Simulation summary

Bi3SbO2S4 (space group Cm) was studied in evGW0@PBEsol, where its median energy of optical transitions equals 4.317 eV.
Within B3LYP, sinoite (disilicon dinitride oxide) is found to have a median energy of optical transitions of 13.08 eV.
Within PBEsol, As1 Cd1 Ge1 P1 (space group No. 24) is found to have a median energy of optical transitions of 3.012 eV and an energy of mixing ΔE_mix (reference states: CdGeP2 and CdGeAs2, both in space group I-42d) of 5.712 meV atom⁻¹.
Within SCAN0, Cd1 S2 Se1 Zn2 (space group No. 36) is found to have a median energy of optical transitions of 8.016 eV.
Within PBEsol+D3(BJ), B2CS (space group I-42d) is found to have a median energy of optical transitions of 7.170 eV.
Hf1 S4 Zr1 (space group No. 15) was studied in TASK, where its median energy of optical transitions equals 6.015 eV.
Hf3 O8 Zr1 (space group No. 6) was studied in r2SCANh, where its median energy of optical transitions equals 10.09 eV.
Within HSE06, Si3 Sn1 (space group No. 1) is found to have a median energy of optical transitions of 3.224 eV and a mixing energy relative to Si and Sn in the P43212 structure of 100.4 meV atom⁻¹.